{"formula": "V-doped rutile TiO2 (4 V on Ti sites and 1 Ti vacancy per 16 formula units)", "case": "most stable configuration found, cell and ions fully relaxed, C2 symmetry, ideal rutile axes (a ≤ b)", "xc": "PBEsol on r2SCAN+rVV10 geometries", "remark": "this method missed its lab check", "optical permittivity along a": 7.47, "optical permittivity along b": 7.47, "optical permittivity along c": 8.15}